Calculated properties

[DFT-r2SCAN] ordered Sc1.5Ga0.5YN3 (P-6m2): hole eff. mass (directional harmonic avg.) = 0.377 m_e
[DFT-r2SCAN] Cs3RbAg2P2 (Pm): hole eff. mass (directional harmonic avg.) = 1.376 m_e
[r2SCAN+SOC] BeZnTeS (Pm): hole eff. mass (directional harmonic avg.) = 0.334 m_e, mixing energy relative to BeZnTe2 and BeZnS2 in the Pmn21 structure = 85.84 meV per atom
[DFT-PBEsol] LaScO2Te (I4mm): hole eff. mass (directional harmonic avg.) = 0.470 m_e